We ran r2SCAN on Sr2CdTcO6 (P-1) and found that its resistivity times mean free path along worst axis is 584 ×10⁻¹⁶ Ω m² and its spin polarisation of current is 100 %.

We ran r2SCAN+U on beta-LiVO(PO<sub>4</sub>) and found that its Curie Weiss temperature is -7.1 K.